Relaxed structures from a DFT study of these cases:
- an O vacancy with added N near the interface of monoclinic HfO2(001) on amorphous SiO2
- an O vacancy near the interface of monoclinic HfO2(001) on amorphous SiO2

They can include metastable forms and reference structures, such as a clean host or a free molecule. Learned potentials proposed many of the starting structures, and made any amorphous part.

A periodic cell (Hf50NO177Si39, charge +1), relaxed in HSE06:
267
Lattice="11.4649 0 0 0.1224 11.5557 0 0 0 26.6217" pbc="T T T"
O 10.499 1.836 0.11
O 0.533 4.083 0.057
O 2.884 8.648 0.098
O 7.945 8.834 0.103
O 3.454 11.326 0.1
O 1.194 6.737 0.227
O 6.154 4.152 0.312
O 2.787 2.299 0.52
O 9.638 5.299 0.528
O 0.594 9.308 0.523
O 7.46 0.26 0.625
Hf 5.694 11.404 0.659
O 5.465 7.014 0.759
Hf 3.555 6.785 0.936
Hf 10.001 9.018 0.97
Hf 0.787 2.236 1.22
Hf 7.756 4.494 1.246
Hf 9.128 0.794 1.406
Hf 4.722 3.196 1.386
Hf 0.129 5.59 1.585
Hf 2.407 10.102 1.556
Hf 6.823 8.003 1.672
O 1.193 0.316 1.786
O 8.308 2.692 1.82
O 3.609 4.91 1.763
O 5.845 9.737 1.887
O 10.628 7.356 2.011
O 5.47 1.458 2.369
O 10.13 10.697 2.408
O 0.907 3.781 2.546
O 7.745 6.175 2.466
O 3.281 8.358 2.576
O 10.822 1.753 2.742
O 8.616 8.678 2.72
O 6.303 4.03 2.828
O 1.661 6.275 2.843
O 3.85 10.966 2.796
O 3.544 2.86 3.233
O 10.325 5.121 3.237
O 8.146 0.563 3.29
O 1.253 9.745 3.29
O 5.891 7.591 3.494
Hf 0.212 0.004 3.652
Hf 7.143 2.295 3.676
Hf 2.621 4.625 3.691
Hf 9.492 6.974 3.704
Hf 4.833 9.352 3.744
Hf 3.97 1.059 4.025
Hf 1.764 7.935 4.135
Hf 8.665 10.306 4.096
Hf 10.857 3.357 4.151
Hf 6.314 5.698 4.167
O 1.934 0.804 4.412
O 8.854 3.042 4.513
O 4.318 5.408 4.479
O 6.652 10.042 4.462
O 11.22 7.577 4.571
O 5.861 1.32 5.041
O 1.302 3.642 5.106
O 8.213 5.936 5.121
O 10.543 10.555 5.057
O 3.64 8.257 5.168
O 11.149 1.469 5.341
O 6.602 3.784 5.383
O 2.062 6.079 5.426
O 8.943 8.391 5.374
O 4.372 10.722 5.359
O 3.597 2.044 5.91
O 8.281 11.303 5.936
O 10.498 4.382 5.967
O 1.366 8.953 5.961
O 5.955 6.601 6.054
Hf 1.594 1.746 6.271
Hf 8.482 4.064 6.332
Hf 10.845 8.632 6.338
Hf 6.281 10.97 6.289
Hf 3.929 6.375 6.364
Hf 9.9 0.429 6.707
Hf 5.325 2.752 6.701
Hf 3.108 9.666 6.75
Hf 0.77 5.071 6.781
Hf 7.695 7.36 6.782
O 2.109 11.441 7.036
O 8.969 2.247 7.145
O 4.364 4.539 7.127
O 6.707 9.131 7.108
O 11.291 6.85 7.228
O 6.216 1.059 7.667
O 1.651 3.364 7.714
O 10.877 10.293 7.656
O 8.566 5.664 7.771
O 3.995 7.967 7.775
O 4.783 10.534 7.934
O 0.096 1.314 7.955
O 7.019 3.635 7.989
O 2.446 5.927 8.048
O 9.349 8.211 8.034
O 8.837 0.104 8.54
O 4.297 2.445 8.537
O 11.161 4.715 8.648
O 2.05 9.337 8.587
O 6.669 7.047 8.694
Hf 7.909 1.886 8.899
Hf 3.341 4.208 8.931
Hf 5.66 8.815 8.935
Hf 1.077 11.132 8.869
Hf 10.217 6.519 9.047
Hf 4.696 0.605 9.278
Hf 0.16 2.892 9.363
Hf 7.103 5.206 9.412
Hf 9.372 9.848 9.358
Hf 2.469 7.551 9.451
O 2.692 0.322 9.632
O 7.381 9.566 9.734
O 9.643 2.474 9.892
O 5.094 4.909 9.855
O 0.492 7.143 9.898
O 11.259 10.136 10.213
O 6.58 0.85 10.265
O 2.033 3.195 10.291
O 8.954 5.387 10.403
O 4.418 7.747 10.407
O 7.33 3.303 10.529
O 5.114 10.23 10.512
O 0.462 1.012 10.552
O 2.837 5.596 10.633
O 9.64 7.938 10.734
O 4.312 1.616 11.077
O 8.966 10.946 11.163
O 11.289 3.859 11.337
O 2.095 8.62 11.254
Hf 2.322 1.196 11.523
O 6.703 6.127 11.525
Hf 9.219 3.652 11.589
Hf 4.72 5.916 11.625
Hf 7.035 10.514 11.581
Hf 11.52 8.281 11.704
Hf 10.631 0.011 11.839
Hf 6.12 2.222 11.796
Hf 1.615 4.561 11.919
Hf 3.869 9.415 11.915
O 2.935 11.052 12.232
Hf 8.334 7.116 12.348
O 7.411 8.786 12.396
O 5.002 3.867 12.486
N 1.258 6.631 12.703
O 11.048 9.884 12.715
O 9.634 1.664 12.81
O 7.188 0.715 12.879
O 2.513 2.899 12.854
O 7.641 3.118 13.033
O 3.98 7.622 13.003
O 9.506 4.968 13.075
O 5.41 10.546 13.07
O 0.697 0.656 13.172
O 10.334 7.307 13.222
O 3.296 5.31 13.311
O 4.756 1.629 13.589
Si 3.972 3.148 13.555
O 0.64 5.571 13.558
Si 8.244 1.738 13.65
Si 2.733 6.801 13.663
Si 10.476 5.861 13.976
Si 5.013 0.089 14.234
O 1.615 9.799 14.279
O 8.112 6.841 14.367
Si 0.811 11.249 14.467
O 3.886 11.099 15.049
O 3.86 3.482 15.086
O 2.349 7.388 15.117
O 10.774 10.973 15.064
O 8.182 1.704 15.268
O 6.123 0.267 15.376
O 10.532 5.388 15.512
Si 1.644 8.791 15.56
O 8.989 9.028 15.562
O 1.474 0.385 15.729
Si 8.23 7.598 15.778
O 0.096 8.611 15.963
Si 10.363 9.723 16.02
Si 6.88 1.394 16.24
Si 2.888 11.144 16.305
O 5.991 2.747 16.443
O 6.777 7.818 16.412
Si 4.597 3.586 16.509
O 2.482 9.606 16.688
O 4.762 5.169 16.753
O 9.028 6.782 16.955
Si 10.294 5.8 17.086
O 10.232 10.265 17.513
O 3.419 0.35 17.55
O 3.538 2.993 17.557
O 0.154 6.554 17.603
O 7.205 0.77 17.689
O 4.584 7.71 17.651
Si 6.098 8.302 17.784
Si 4.205 6.152 17.923
O 6.353 9.885 17.856
O 2.627 5.999 18.121
O 10.069 4.608 18.19
Si 3.086 1.698 18.393
O 1.513 1.707 18.709
Si 7.045 11.072 18.711
Si 1.215 6.347 18.8
Si 10.076 10.562 19.08
O 4.989 5.649 19.237
O 6.669 7.677 19.176
O 10.768 0.347 19.428
O 8.481 10.691 19.372
O 3.988 1.712 19.71
Si 10.733 4.338 19.687
O 0.676 5.137 19.721
O 1.335 7.688 19.664
Si 0.401 1.44 19.86
O 10.757 9.365 19.935
O 5.955 11.369 19.859
O 11.025 2.797 20.016
Si 6.152 6.416 20.046
O 7.387 5.433 20.31
Si 0.734 8.898 20.519
O 1.833 10.097 20.468
Si 4.836 0.764 20.695
O 9.798 4.849 20.901
O 1.201 0.97 21.206
O 5.855 1.693 21.518
Si 8.335 4.996 21.542
O 5.469 6.808 21.469
Si 2.217 11.211 21.595
O 3.82 11.52 21.56
O 5.239 4.181 21.981
O 7.761 3.579 22.14
O 0.55 8.466 22.07
Si 6.261 2.986 22.371
Si 5.044 5.686 22.556
O 8.305 6.176 22.675
O 1.734 10.588 23.032
O 3.552 5.811 23.098
Si 0.757 9.322 23.422
O 6.013 5.832 23.841
O 6.065 2.468 23.902
Si 7.407 6.599 23.973
O 10.792 9.811 23.967
O 7.132 8.162 24.241
O 10.139 0.697 24.338
O 11.24 2.982 24.422
O 1.717 4.668 24.366
O 8.292 10.406 24.495
O 3.534 1.429 24.593
Si 3.226 5.167 24.555
O 1.342 8.395 24.608
O 10.723 5.499 24.764
Si 9.816 10.763 24.805
Si 4.813 2.427 24.898
O 4.148 3.885 24.937
Si 0.34 4.354 25.067
Si 11.098 1.611 25.212
O 8.157 6.024 25.293
Si 7.286 9.404 25.283
O 1.134 1.082 25.689
O 3.455 6.216 25.703
O 5.956 10.19 25.709
Si 9.691 6.208 25.775
Si 2.771 1.097 25.985
O 10.153 7.712 26.019
Si 1.386 8.215 26.203
O 5.213 1.825 26.371
O 9.975 10.763 26.425

A periodic cell (Hf50NO177Si39, net moment 1 μB), relaxed in HSE06:
267
Lattice="11.4649 0 0 0.1224 11.5557 0 0 0 26.6217" pbc="T T T"
O 10.501 1.827 0.108
O 0.527 4.079 0.056
O 2.88 8.644 0.091
O 7.943 8.839 0.109
O 3.457 11.324 0.097
O 1.18 6.736 0.212
O 6.159 4.153 0.313
O 2.784 2.298 0.517
O 9.638 5.296 0.53
O 0.592 9.308 0.512
O 7.46 0.261 0.622
Hf 5.692 11.408 0.683
O 5.457 7.021 0.761
Hf 3.548 6.785 0.952
Hf 10.002 9.016 0.974
Hf 0.787 2.233 1.224
Hf 7.759 4.49 1.252
Hf 9.126 0.791 1.409
Hf 4.729 3.195 1.395
Hf 0.132 5.588 1.587
Hf 2.409 10.1 1.554
Hf 6.825 7.994 1.679
O 1.198 0.316 1.781
O 8.315 2.688 1.818
O 3.619 4.905 1.762
O 5.859 9.734 1.891
O 10.633 7.354 2.008
O 5.475 1.451 2.366
O 10.131 10.693 2.4
O 0.913 3.778 2.544
O 7.748 6.17 2.466
O 3.289 8.359 2.568
O 10.827 1.748 2.741
O 8.621 8.67 2.722
O 6.308 4.021 2.829
O 1.681 6.273 2.823
O 3.86 10.964 2.785
O 3.55 2.856 3.231
O 10.332 5.119 3.233
O 8.149 0.56 3.286
O 1.253 9.739 3.273
O 5.893 7.584 3.493
Hf 0.22 0.003 3.655
Hf 7.152 2.294 3.69
Hf 2.626 4.621 3.697
Hf 9.499 6.971 3.712
Hf 4.841 9.351 3.748
Hf 3.976 1.055 4.032
Hf 1.773 7.933 4.133
Hf 8.672 10.302 4.101
Hf 10.865 3.355 4.159
Hf 6.321 5.692 4.178
O 1.942 0.792 4.411
O 8.862 3.04 4.511
O 4.327 5.394 4.48
O 6.661 10.032 4.461
O 11.231 7.561 4.569
O 5.869 1.319 5.037
O 10.551 10.557 5.047
O 1.312 3.64 5.101
O 8.223 5.934 5.118
O 3.649 8.254 5.16
O 11.161 1.469 5.339
O 6.613 3.781 5.387
O 2.073 6.078 5.414
O 8.961 8.387 5.375
O 4.385 10.723 5.35
O 3.604 2.045 5.904
O 1.37 8.97 5.923
O 8.288 11.302 5.926
O 10.506 4.383 5.962
O 5.964 6.597 6.051
Hf 1.602 1.74 6.284
Hf 8.49 4.059 6.347
Hf 10.86 8.622 6.345
Hf 6.29 10.964 6.296
Hf 3.935 6.362 6.375
Hf 9.911 0.422 6.712
Hf 5.327 2.752 6.717
Hf 3.114 9.657 6.747
Hf 0.782 5.067 6.79
Hf 7.707 7.352 6.793
O 2.141 11.445 7.041
O 8.98 2.239 7.136
O 4.374 4.535 7.136
O 6.725 9.129 7.107
O 11.321 6.856 7.238
O 10.885 10.281 7.644
O 6.218 1.051 7.659
O 1.659 3.356 7.707
O 8.579 5.658 7.766
O 4.008 7.96 7.768
O 4.793 10.52 7.931
O 0.112 1.292 7.951
O 7.031 3.626 7.992
O 2.457 5.918 8.035
O 9.363 8.195 8.038
O 8.835 0.085 8.52
O 4.294 2.433 8.537
O 2.018 9.304 8.513
O 11.173 4.708 8.631
O 6.676 7.038 8.681
Hf 7.921 1.876 8.905
Hf 5.675 8.81 8.942
Hf 1.095 11.113 8.875
Hf 3.338 4.209 8.965
Hf 10.239 6.512 9.07
Hf 4.712 0.597 9.286
Hf 0.17 2.888 9.375
Hf 7.112 5.206 9.433
Hf 9.382 9.836 9.361
Hf 2.492 7.553 9.456
O 2.715 0.259 9.662
O 7.398 9.539 9.736
O 9.649 2.441 9.876
O 5.106 4.898 9.857
O 0.53 7.105 9.928
O 11.261 10.132 10.202
O 6.597 0.845 10.253
O 2.041 3.168 10.287
O 8.979 5.364 10.379
O 4.432 7.745 10.392
O 0.477 0.99 10.546
O 7.347 3.294 10.53
O 5.143 10.231 10.515
O 2.845 5.609 10.622
O 9.697 7.911 10.742
O 4.33 1.613 11.069
O 2.108 8.813 11.121
O 8.976 10.955 11.14
O 11.279 3.833 11.29
Hf 2.332 1.209 11.524
O 6.732 6.127 11.515
Hf 9.232 3.637 11.591
Hf 4.724 5.938 11.619
Hf 7.063 10.472 11.604
Hf 0.108 8.259 11.717
Hf 6.14 2.205 11.794
Hf 10.761 11.548 11.831
Hf 3.854 9.462 11.904
Hf 1.585 4.585 12.001
O 3.011 11.132 12.338
Hf 8.403 7.054 12.405
O 7.514 8.774 12.39
O 5.027 3.854 12.476
O 1.447 6.837 12.578
O 11.028 9.854 12.707
O 9.646 1.654 12.808
O 2.552 2.891 12.84
O 7.212 0.685 12.88
O 7.636 3.086 13.038
O 3.979 7.711 12.999
O 9.397 4.98 13.06
O 5.452 10.524 13.084
O 0.69 0.656 13.161
O 3.352 5.393 13.242
O 10.455 7.153 13.23
Si 4.006 3.126 13.536
O 4.785 1.614 13.6
Si 8.255 1.716 13.649
Si 2.711 6.848 13.603
N 0.649 5.001 13.762
Si 10.573 5.658 13.975
Si 5.03 0.068 14.235
O 1.6 9.816 14.271
O 8.053 6.916 14.38
Si 0.817 11.272 14.468
O 3.901 3.534 15.05
O 2.316 7.404 15.071
O 10.78 11.003 15.066
O 3.915 11.079 15.073
O 8.194 1.693 15.271
O 6.136 0.258 15.383
O 10.278 5.309 15.542
Si 1.623 8.794 15.54
O 8.97 9.086 15.561
O 1.496 0.397 15.723
Si 8.218 7.651 15.789
O 11.546 8.638 15.975
Si 10.355 9.754 16.018
Si 6.885 1.396 16.233
Si 2.893 11.13 16.304
O 5.994 2.747 16.437
O 6.762 7.861 16.431
Si 4.601 3.591 16.489
O 2.468 9.597 16.677
O 4.769 5.163 16.791
O 9.02 6.886 17.003
Si 10.213 5.802 17.079
O 3.522 2.97 17.505
O 0.144 6.488 17.525
O 10.222 10.298 17.515
O 3.394 0.328 17.574
O 7.2 0.784 17.693
O 4.566 7.713 17.668
Si 6.074 8.322 17.798
Si 4.192 6.154 17.94
O 6.309 9.908 17.881
O 2.614 5.996 18.131
O 9.978 4.656 18.24
Si 3.064 1.701 18.373
O 1.491 1.728 18.699
Si 7.024 11.094 18.714
Si 1.177 6.347 18.751
Si 10.051 10.588 19.077
O 6.644 7.702 19.197
O 4.965 5.67 19.271
O 10.735 0.379 19.426
O 8.457 10.705 19.376
O 1.269 7.711 19.592
O 3.962 1.741 19.696
Si 10.694 4.368 19.699
O 0.636 5.168 19.714
Si 0.376 1.466 19.848
O 10.726 9.4 19.949
O 5.942 11.407 19.866
O 11.006 2.826 20.014
Si 6.133 6.441 20.065
O 7.373 5.46 20.329
O 1.813 10.102 20.447
Si 0.708 8.906 20.492
Si 4.806 0.794 20.684
O 9.786 4.862 20.944
O 1.175 0.98 21.192
O 5.813 1.721 21.525
O 5.46 6.833 21.494
O 3.791 11.537 21.541
Si 8.317 5.014 21.56
Si 2.19 11.219 21.573
O 5.22 4.205 21.996
O 0.552 8.457 22.045
O 7.739 3.592 22.147
Si 6.238 3.005 22.379
Si 5.028 5.709 22.574
O 8.286 6.188 22.698
O 1.713 10.589 23.01
O 3.536 5.83 23.112
Si 0.747 9.315 23.401
O 6.058 2.48 23.908
O 5.993 5.843 23.864
O 10.776 9.798 23.942
Si 7.389 6.608 23.997
O 10.146 0.686 24.332
O 7.116 8.17 24.257
O 11.239 2.974 24.422
O 1.703 4.674 24.366
O 8.286 10.408 24.494
O 3.534 1.429 24.593
Si 3.212 5.172 24.564
O 1.335 8.4 24.596
O 10.704 5.488 24.762
Si 9.815 10.754 24.798
Si 4.806 2.432 24.905
O 4.134 3.887 24.933
Si 0.328 4.349 25.069
Si 11.1 1.601 25.211
O 8.144 6.028 25.312
Si 7.279 9.415 25.296
O 1.136 1.071 25.681
O 3.444 6.213 25.716
O 5.951 10.201 25.718
Si 9.684 6.207 25.78
Si 2.771 1.094 25.986
O 10.145 7.711 26.014
Si 1.382 8.214 26.194
O 5.21 1.83 26.375
O 9.978 10.753 26.415

A periodic cell (Hf50NO177Si39, charge -1), relaxed in HSE06:
267
Lattice="11.4649 0 0 0.1224 11.5557 0 0 0 26.6217" pbc="T T T"
O 10.511 1.821 0.118
O 0.537 4.072 0.058
O 2.88 8.634 0.075
O 7.95 8.825 0.106
O 3.466 11.322 0.083
O 1.176 6.727 0.203
O 6.184 4.145 0.319
O 2.791 2.296 0.511
O 9.641 5.29 0.518
O 0.593 9.303 0.497
O 7.462 0.259 0.619
Hf 5.696 11.402 0.698
O 5.456 7.021 0.751
Hf 3.549 6.776 0.959
Hf 10.009 9.005 0.984
Hf 0.797 2.223 1.236
Hf 7.779 4.473 1.268
Hf 9.13 0.777 1.419
Hf 4.747 3.187 1.402
Hf 2.417 10.091 1.54
Hf 0.135 5.575 1.591
Hf 6.832 7.974 1.68
O 1.212 0.311 1.777
O 8.336 2.675 1.832
O 3.64 4.894 1.758
O 5.881 9.724 1.89
O 10.643 7.344 2.01
O 5.481 1.437 2.362
O 10.135 10.678 2.398
O 0.918 3.767 2.548
O 7.754 6.155 2.467
O 3.296 8.352 2.543
O 8.629 8.652 2.722
O 10.839 1.73 2.754
O 6.32 4.001 2.838
O 1.698 6.254 2.8
O 3.874 10.954 2.768
O 3.552 2.842 3.225
O 10.329 5.098 3.224
O 1.243 9.72 3.227
O 8.149 0.543 3.284
O 5.894 7.566 3.483
Hf 7.167 2.282 3.712
Hf 2.629 4.606 3.704
Hf 9.506 6.957 3.726
Hf 4.854 9.342 3.74
Hf 0.353 11.543 3.663
Hf 3.984 1.043 4.038
Hf 1.774 7.924 4.109
Hf 8.678 10.288 4.111
Hf 10.871 3.342 4.181
Hf 6.331 5.678 4.19
O 1.954 0.76 4.417
O 8.873 3.016 4.533
O 4.336 5.371 4.475
O 6.67 10.008 4.466
O 11.239 7.519 4.576
O 5.877 1.309 5.037
O 10.554 10.554 5.04
O 1.322 3.628 5.101
O 8.231 5.925 5.123
O 3.644 8.242 5.118
O 4.401 10.718 5.332
O 11.177 1.461 5.356
O 6.626 3.768 5.399
O 2.079 6.066 5.404
O 8.979 8.379 5.376
O 1.359 9.014 5.826
O 3.614 2.032 5.902
O 8.291 11.3 5.919
O 10.511 4.385 5.966
O 5.967 6.588 6.043
Hf 1.614 1.718 6.307
Hf 6.297 10.948 6.31
Hf 8.493 4.05 6.382
Hf 3.94 6.336 6.37
Hf 10.877 8.609 6.354
Hf 9.914 0.408 6.733
Hf 5.34 2.731 6.739
Hf 3.105 9.643 6.699
Hf 0.791 5.045 6.812
Hf 7.712 7.343 6.814
O 4.387 4.512 7.136
O 6.73 9.123 7.114
O 2.172 11.442 7.063
O 9.012 2.242 7.168
O 11.37 6.861 7.273
O 10.871 10.267 7.637
O 6.227 1.025 7.665
O 1.649 3.323 7.703
O 3.992 7.967 7.699
O 8.582 5.651 7.778
O 4.782 10.505 7.933
O 0.126 1.239 7.981
O 7.036 3.602 8.007
O 2.473 5.879 8.018
O 9.364 8.178 8.024
O 1.895 9.221 8.327
O 8.815 0.072 8.51
O 4.303 2.401 8.554
O 11.189 4.683 8.652
O 6.662 7.036 8.672
Hf 7.928 1.866 8.93
Hf 1.116 11.044 8.897
Hf 3.385 4.203 8.996
Hf 5.637 8.799 8.951
Hf 10.249 6.508 9.098
Hf 4.708 0.563 9.318
Hf 0.196 2.845 9.386
Hf 2.436 7.558 9.378
Hf 9.338 9.814 9.377
Hf 7.079 5.221 9.489
O 2.727 0.192 9.694
O 7.358 9.527 9.751
O 9.669 2.404 9.918
O 5.105 4.886 9.856
O 0.53 7.061 10.005
O 11.212 10.131 10.202
O 6.581 0.851 10.266
O 2.082 3.096 10.267
O 4.317 7.697 10.265
O 9.016 5.355 10.394
O 7.368 3.286 10.546
O 0.5 0.949 10.568
O 5.107 10.169 10.554
O 2.796 5.568 10.655
O 9.679 7.948 10.682
O 2.087 9.038 10.793
O 4.333 1.569 11.121
O 8.941 10.999 11.123
O 11.328 3.765 11.328
O 6.776 6.119 11.475
Hf 2.354 1.077 11.587
Hf 9.262 3.652 11.607
Hf 7.021 10.478 11.629
Hf 4.7 6.091 11.736
Hf 0.171 8.424 11.669
Hf 10.589 0.063 11.832
Hf 6.134 2.244 11.806
Hf 3.781 9.286 11.918
Hf 1.685 4.425 11.953
Hf 8.425 7.099 12.365
O 7.642 8.84 12.421
O 3.038 11.049 12.441
O 4.98 3.853 12.551
O 11.008 9.951 12.723
O 1.782 7.741 12.755
O 4.655 7.742 12.782
O 7.207 0.743 12.879
O 9.642 1.691 12.855
O 2.561 2.803 12.892
O 7.642 3.146 13.054
O 9.541 4.972 13.068
O 10.474 7.248 13.138
O 5.487 10.526 13.1
O 0.689 0.677 13.184
O 3.225 5.57 13.201
Si 4.015 3.046 13.586
N 0.809 5.381 13.567
O 4.792 1.578 13.68
Si 8.236 1.765 13.669
Si 2.037 6.541 13.793
Si 10.681 5.775 13.894
Si 5.031 0.009 14.269
O 8.11 6.911 14.355
O 1.558 9.856 14.377
Si 0.797 11.308 14.505
O 3.847 3.57 15.06
O 3.932 11.015 15.132
O 10.75 11.071 15.106
O 2.169 7.323 15.236
O 8.159 1.729 15.291
O 6.151 0.215 15.411
O 10.491 5.44 15.488
Si 1.561 8.786 15.599
O 8.925 9.126 15.572
O 1.51 0.436 15.748
Si 8.225 7.657 15.757
O 11.469 8.684 16.023
Si 10.302 9.812 16.032
Si 6.86 1.383 16.246
Si 2.871 11.105 16.324
O 5.935 2.716 16.444
O 6.771 7.833 16.422
Si 4.56 3.584 16.496
O 2.415 9.591 16.739
O 4.764 5.147 16.816
Si 10.281 5.858 17.033
O 9.034 6.873 16.956
O 3.473 2.963 17.506
O 10.144 10.37 17.527
O 3.387 0.309 17.595
O 0.148 6.588 17.587
O 7.187 0.792 17.718
O 4.573 7.715 17.661
Si 6.086 8.313 17.78
Si 4.187 6.162 17.937
O 6.329 9.897 17.878
O 2.612 6.003 18.142
O 10.046 4.67 18.166
Si 3.043 1.684 18.373
O 1.471 1.695 18.711
Si 7.01 11.092 18.725
Si 1.194 6.383 18.783
Si 10.021 10.604 19.098
O 6.648 7.698 19.189
O 4.942 5.686 19.283
O 8.43 10.714 19.428
O 10.705 0.384 19.49
O 1.323 7.73 19.646
O 3.945 1.751 19.697
Si 10.704 4.388 19.652
O 0.643 5.191 19.724
Si 0.359 1.474 19.866
O 10.726 9.392 19.92
O 5.904 11.393 19.863
O 11.004 2.847 19.988
Si 6.124 6.447 20.06
O 7.35 5.447 20.311
Si 0.706 8.933 20.497
O 1.79 10.147 20.46
Si 4.791 0.803 20.681
O 9.769 4.876 20.883
O 1.159 1.017 21.223
O 5.817 1.727 21.505
Si 8.313 5.014 21.53
O 5.467 6.841 21.498
O 3.654 0.009 21.558
Si 2.174 11.252 21.593
O 5.226 4.208 21.995
O 0.533 8.489 22.049
O 7.746 3.593 22.131
Si 6.244 3.005 22.368
Si 5.036 5.712 22.574
O 8.288 6.192 22.666
O 1.705 10.609 23.027
O 3.544 5.83 23.114
Si 0.74 9.33 23.411
O 6.067 2.47 23.895
O 6.008 5.846 23.858
Si 7.405 6.612 23.977
O 10.772 9.806 23.958
O 7.129 8.173 24.247
O 10.139 0.692 24.345
O 11.238 2.972 24.428
O 1.72 4.647 24.363
O 8.282 10.412 24.502
O 3.541 1.434 24.588
Si 3.223 5.165 24.565
O 1.334 8.397 24.586
O 10.729 5.49 24.759
Si 9.808 10.759 24.813
Si 4.82 2.428 24.903
O 4.161 3.889 24.924
Si 0.342 4.343 25.073
Si 11.104 1.6 25.221
O 8.168 6.026 25.278
Si 7.281 9.409 25.302
O 1.143 1.065 25.671
O 3.442 6.206 25.716
O 5.952 10.191 25.725
Si 9.699 6.205 25.772
Si 2.778 1.094 25.982
O 10.153 7.709 26.01
Si 1.382 8.204 26.186
O 5.222 1.828 26.371
O 9.975 10.752 26.426
